We ran PBE on the Na-Hg compound Na$_2$Hg (I4/mcm, #140) and found that its density of states within about 0.2 eV of the Fermi level is 0.441 states/eV per atom.
When AuNiPdSn (P3m1) (-1% biaxial strain in the (11-20) plane) is calculated with PBEsol (remark: doubtful: the k-mesh, or the interpolation on it, may be too coarse), the density of states within about 0.2 eV of the Fermi level is 0.492 states/eV per atom.
We ran r2SCAN on 211 MAX phase vanadium aluminum carbide (-1% biaxial strain in the (0001) plane) and found that its density of states within about 0.2 eV of the Fermi level is 0.521 states/eV per atom, its energy relative to the unstrained cell is 2.796 meV/atom and its mean in-plane stress, positive in tension is -3.899 GPa.
We ran rVV10 on Mn$_2$Co$_4$GeSb (R$\bar{3}$m, #166) and found that its density of states within about 0.2 eV of the Fermi level is 0.280 states/eV per atom, its spin polarisation near the Fermi level is 90.61 % and its largest spin moment on one atom is 3.221 μB.
We ran r2SCAN on HfRhGe (P-62m) and found that its density of states within about 0.2 eV of the Fermi level is 0.581 states/eV per atom.
We ran LAK on the Au-Zn compound AuZn (R$\bar{3}$m, #166) and found that its density of states within about 0.2 eV of the Fermi level is 0.291 states/eV per atom and its mean Fermi velocity is 11.44 10⁵ m/s.
We ran vdW-DF2 on Ti$_2$CN (R$\bar{3}$m, #166) (on the lattice of Hf2CN) and found that its density of states within about 0.2 eV of the Fermi level is 0.512 states/eV per atom and its mean Fermi velocity is 4.100 10⁵ m/s.
When an isolated sheet of WHfTe$_4$ (tungsten hafnium telluride) is calculated with PBE, the density of states within about 0.2 eV of the Fermi level is 0.744 states/eV per atom.
We ran PBEsol on YbSi (ytterbium silicide) (Cmcm, #63) (remark: doubtful: two programs disagree under PBEsol) and found that its density of states within about 0.2 eV of the Fermi level is 0.409 states/eV per atom and its mean Fermi velocity is 3.783 10⁵ m/s.
We ran PBE on ordered NbAs$_{0.25}$P$_{0.75}$ (Cm, #8) (+2% biaxial strain in the (001) plane) (remark: doubtful) and found that its density of states within about 0.2 eV of the Fermi level is 0.157 states/eV per atom.
When HfZr$_2$TaSi$_4$ (hafnium zirconium tantalum silicide) (Pmmm, #47) (at 4.5 GPa) is calculated with r2SCAN, the density of states within about 0.2 eV of the Fermi level is 0.442 states/eV per atom.
We ran r2SCAN+rVV10 on Co$_3$NiSiPb (P3m1, #156) (-1% uniaxial strain along [0001]) and found that its density of states within about 0.2 eV of the Fermi level is 0.689 states/eV per atom, its spin polarisation near the Fermi level is -54.61 % and its largest spin moment on one atom is 1.362 μB.
We ran rev-vdW-DF2 on Ti4CN (I-4m2) (-0.5% biaxial strain in the (001) plane) and found that its density of states within about 0.2 eV of the Fermi level is 0.517 states/eV per atom.
When Zr$_2$Nb$_3$C$_2$N$_3$ (R3m, #160) (at 12 GPa) is calculated with PBEsol, the density of states within about 0.2 eV of the Fermi level is 0.318 states/eV per atom.
When PtNi3Ge4 (Cmmm) (at 4 GPa) is calculated with PBEsol, the density of states within about 0.2 eV of the Fermi level is 0.471 states/eV per atom.
When ordered NiSi$_{0.25}$Ge$_{0.75}$ (Pm, #6) (+1.2% shear strain between [001] and [010]) is calculated with AM05+SOC, the density of states within about 0.2 eV of the Fermi level is 0.285 states/eV per atom.